crystal; symmetry; case; theory; remark; Fermi-level DOS per atom [states/(eV atom)]
hexagonal Ru; P6₃/mmc; zinc atoms randomly occupying ruthenium lattice sites, defect-to-lattice-site ratio 3.1:100; LDA on PBEsol geometries; -; 0.83
Ti5Si3; P63/mcm; randomly placed Ti vacancies, 6.2 per 100 lattice sites, or 10% of the Ti sites, begun with parallel moments; r2SCAN on PBEsol geometries; "this functional tends to overestimate metals' moments; relaxed without spin"; 0.54